According to transition-state theory on rev-vdW-DF2//r2SCAN+rVV10, the reaction [C6H6N]* + Si2Cl6 → Cl* + [C6H6N]Si(SiCl3)Cl2 at a full inhibitor layer of aniline (bound by aniline → C6H6N* + ½ H2; 5.4 per nm²) on clean Cu(111) (10 Pa gas pressure, 1.48 nm² cell) (remark: not checked against measurements; a surface atom is drawn up, over an unknown barrier; with estimated vibrations) has an E$_a$ for desorption of the gaseous product (Arrhenius, 400 °C) of 0.74 eV and a log10(k$_{des}$/s⁻¹) of the gaseous product at 400 °C of 12.5.